Task: estimate the DFT-LDA result for Cu6InSi (space group Pmm2).
Answer: density of electronic states g(E) within roughly 0.4 eV on either side of the Fermi level 0.284 states/eV per atom